{"formula": "glassy Hf0.36La0.36Ta0.28O1.96", "xc": "r²SCAN+rVV10", "remark": "a learned potential made the glass", "density [g/cm^3]": 7.812, "E-modulus [GPa]": 98.8, "cation coordination number (mean)": 6.51, "average distance between bonded atoms [angstrom]": 2.244, "formation energy [eV/atom]": -3.57}
{"formula": "amorphous As24Ge21Te55", "xc": "r²SCAN with HSE06's shift", "remark": "a learned potential made the glass; this method failed a lab check: Tauc gap, between like materials", "computed E_Tauc [eV]": 0.711}